When TlLaS2 (space group No. 166) is calculated with r2SCAN+rVV10, the volumetric mass density is 5.86 g/cm3, the energy relative to the most stable decomposition products is 8 meV/atom and the E_coh is 4.92 eV per atom.

When Pd6Ge2P (space group No. 189) is calculated with r2SCAN, the volumetric mass density is 10.24 g/cm3, the energy relative to the most stable decomposition products is -5 meV/atom, the E_coh is 4.49 eV per atom and the density of states at the Fermi level is 0.17 per eV per atom.